Computed values

Formula & Symmetry & Case & Method & Electron work function [eV] \\
\hline
HfYN2 & R-3m, no. 166 & (11-20) facet, t_film = 6.5 Å & DFT-HSE06 & 3.09 \\
CoMoTa2 & P4/mmm, no. 123 & (110) facet, t_film = 6.7 Å & DFT-PBEsol & 4.71 \\